Computed values

NiCu2 in Fm-3m, (111) surface, 9.5 Å film; DFT (PBE); mean distance to the nearest neighbour: 2.344 Å; distance between the film's outermost nuclei: 7.363 Å; shortest distance between two atoms: 2.287 Å
rock-salt hafnium monocarbide(110) slab, t_film = 13.0 Å; DFT (PBEsol); mean distance to the nearest neighbour: 2.239 Å; distance between the film's outermost nuclei: 11.27 Å; shortest distance between two atoms: 2.161 Å
hafnium titanate(001) slab in P2₁, t_film = 10.2 Å; DFT (PBEsol); mean distance to the nearest neighbour: 1.926 Å; distance between the film's outermost nuclei: 9.803 Å; shortest distance between two atoms: 1.814 Å
TiS2 in P-3m1, sheet, 4 layers; PBE+D3(BJ); mean distance to the nearest neighbour: 2.412 Å; height between the outermost atoms: 19.59 Å; mean spacing of the layers: 5.571 Å
NbPdSi(001) slab in Pnma, t_film = 15.0 Å; DFT (PBE); mean distance to the nearest neighbour: 2.524 Å; distance between the film's outermost nuclei: 13.42 Å; shortest distance between two atoms: 2.429 Å
cassiterite (stannic oxide), (001)-oriented surface, t_film = 8.0 Å; r2SCAN meta-GGA; mean distance to the nearest neighbour: 2.004 Å; distance between the film's outermost nuclei: 6.615 Å; shortest distance between two atoms: 1.962 Å
titanium(001) slab in Fm3̄m, t_film = 12.2 Å; DFT (PBEsol); mean distance to the nearest neighbour: 2.792 Å; distance between the film's outermost nuclei: 9.915 Å; shortest distance between two atoms: 2.754 Å
Fe₃CoPdNi(010) slab in Amm2, t_film = 5.5 Å; DFT (PBEsol); mean distance to the nearest neighbour: 2.453 Å; distance between the film's outermost nuclei: 3.825 Å; shortest distance between two atoms: 2.376 Å
ThSbTe(100) slab in P4/nmm, t_film = 6.6 Å; r2SCAN meta-GGA; mean distance to the nearest neighbour: 3.143 Å; distance between the film's outermost nuclei: 4.509 Å; shortest distance between two atoms: 3.075 Å
TaNbC₂(112̄0) slab in R3̄m, t_film = 4.7 Å; DFT-LDA; mean distance to the nearest neighbour: 2.149 Å; distance between the film's outermost nuclei: 3.124 Å; shortest distance between two atoms: 2.096 Å
ScNbGa₂(110) slab in P4/mmm, t_film = 4.1 Å; DFT (PBEsol); mean distance to the nearest neighbour: 2.790 Å; distance between the film's outermost nuclei: 2.494 Å; shortest distance between two atoms: 2.751 Å
1T-NiTe2 in P-3m1, (11-20) surface, 5.8 Å film; DFT (PBE); mean distance to the nearest neighbour: 2.507 Å; distance between the film's outermost nuclei: 3.965 Å; shortest distance between two atoms: 2.504 Å
PdNi3GeSi in P21/m, (010) surface, 7.5 Å film; DFT (PBE); mean distance to the nearest neighbour: 2.357 Å; distance between the film's outermost nuclei: 6.041 Å; shortest distance between two atoms: 2.236 Å
ScInN₂(110) slab in P4/mmm, t_film = 6.9 Å; DFT (PBE); mean distance to the nearest neighbour: 2.246 Å; distance between the film's outermost nuclei: 4.676 Å; shortest distance between two atoms: 2.185 Å
In₄TeS₃, 2D slab; DFT (PBE); mean distance to the nearest neighbour: 2.592 Å; height between the outermost atoms: 5.514 Å; lattice constant a: 4.029 Å; lattice constant b: 6.933 Å; mean distance from Te to its 3 nearest neighbours: 2.824 Å; mean distance from S to its 3 nearest neighbours: 2.566 Å
CaCdF₄(100) slab in C2/m, t_film = 12.5 Å; DFT (PBEsol); mean distance to the nearest neighbour: 2.321 Å; distance between the film's outermost nuclei: 10.92 Å; shortest distance between two atoms: 2.303 Å
Mg₅S₃Te₂(100) slab in I4̄m2, t_film = 4.3 Å; DFT (PBE); mean distance to the nearest neighbour: 2.490 Å; distance between the film's outermost nuclei: 4.284 Å; shortest distance between two atoms: 2.387 Å
zinc-blende gallium(III) phosphide(110) slab in F4̄3m, t_film = 5.8 Å; DFT (PBE); mean distance to the nearest neighbour: 2.364 Å; distance between the film's outermost nuclei: 4.315 Å; shortest distance between two atoms: 2.348 Å
PtSeTe(112̄0) slab in P3m1, t_film = 3.9 Å; DFT (PBEsol); mean distance to the nearest neighbour: 2.447 Å; distance between the film's outermost nuclei: 1.859 Å; shortest distance between two atoms: 2.404 Å
GaAlAs₂(112̄0) slab in P3m1, t_film = 6.0 Å; DFT (PBEsol); mean distance to the nearest neighbour: 2.442 Å; distance between the film's outermost nuclei: 4.464 Å; shortest distance between two atoms: 2.413 Å
InPbTe₂(110) slab in P4/mmm, t_film = 9.5 Å; DFT (PBEsol); mean distance to the nearest neighbour: 3.085 Å; distance between the film's outermost nuclei: 6.584 Å; shortest distance between two atoms: 2.981 Å
nickel monosilicide, (100)-oriented film, roughly 8 Å in thickness, outermost Si sites occupied by Ge; DFT (PBE); mean distance to the nearest neighbour: 2.324 Å; height between the outermost atoms: 7.319 Å; distance from a replaced site to the nearest atom of the rest of the film: 2.434 Å
rhombohedral Al4C3 in R-3m, (11-20) surface, 5.0 Å film; DFT (PBE); mean distance to the nearest neighbour: 1.959 Å; distance between the film's outermost nuclei: 3.539 Å; shortest distance between two atoms: 1.931 Å
N-melilite (Y₂Si₃N₄O₃), (100)-oriented surface, t_film = 11.4 Å; DFT (PBEsol); mean distance to the nearest neighbour: 1.755 Å; distance between the film's outermost nuclei: 10.18 Å; shortest distance between two atoms: 1.584 Å
baddeleyite-type titania(001) slab in P2₁/c, t_film = 9.9 Å; DFT (PBEsol); mean distance to the nearest neighbour: 1.835 Å; distance between the film's outermost nuclei: 9.373 Å; shortest distance between two atoms: 1.779 Å
cubic indium(III) arsenide(110) slab in F4̄3m, t_film = 6.6 Å; DFT (PBE); mean distance to the nearest neighbour: 2.670 Å; distance between the film's outermost nuclei: 4.875 Å; shortest distance between two atoms: 2.654 Å
Ti2PbBiO6 in R3, sheet, 2 layers; rVV10; mean distance to the nearest neighbour: 2.021 Å; height between the outermost atoms: 10.82 Å; mean spacing of the layers: 6.369 Å
InAlAs₂(112̄0) slab in P3m1, t_film = 4.1 Å; r2SCAN meta-GGA; mean distance to the nearest neighbour: 2.448 Å; distance between the film's outermost nuclei: 2.754 Å; shortest distance between two atoms: 2.399 Å
C40 tantalum disilicide(0001) slab, t_film = 8.7 Å; DFT (PBEsol); mean distance to the nearest neighbour: 2.577 Å; distance between the film's outermost nuclei: 6.717 Å; shortest distance between two atoms: 2.529 Å
Sn₃S₄Se₂ in C2/m, 2D slab, 2 ML; PBE+D3(BJ); mean distance to the nearest neighbour: 2.605 Å; height between the outermost atoms: 9.239 Å; mean spacing of the layers: 5.924 Å
RbMoRuAs₂(100) slab in I4̄m2, t_film = 5.8 Å; DFT (PBE); mean distance to the nearest neighbour: 2.709 Å; distance between the film's outermost nuclei: 4.587 Å; shortest distance between two atoms: 2.434 Å
LaNi₂Ge₂(100) slab in I4/mmm, t_film = 6.2 Å; DFT (PBEsol); mean distance to the nearest neighbour: 2.457 Å; distance between the film's outermost nuclei: 4.300 Å; shortest distance between two atoms: 2.251 Å